DFT-r2SCAN gives the (310) surface of Ca2Ir3Al9 (Cmcm) a surface energy of 1.46 J/m².